tetragonal Bi₂OSe₂ [P4/nmm, no. 129], temperature: 300, mass of: Se, mass: 32.1
functional: Boltzmann equation in r²SCAN+rVV10, with Se's mass set to 32.1
free path beyond which half of the heat is carried at 300 K by the Boltzmann equation in r2SCAN, with one element's mass changed: 8.4 nm